DFT results

interstitial O in amorphous Ga-Zn oxide (Ga:Zn = 1:5) was studied in HISS (remark: a learned potential made the glass; not checked against measurements, and a related check on crystals missed), where its SD of the (0/-2) CTL over sites equals 0.12 eV and its standard deviation across defect sites of the 0/-2 thermodynamic transition level measured from the valence band edge equals 0.14 eV.
Within TASK, a near-interface Si_C defect in SiO2/4H-SiC(11-20) (0.3 Å into the 4H-SiC from interface 2, at a site bonded to 1 O + 3 Si) (remark: one site in one model; includes a wider rearrangement of the stack; its depth differs with its charge; the same calculation in HSE06 missed its lab check) is found to have a (+2/+1) charge transition level above the VBM of 4H-SiC of 0.54 eV.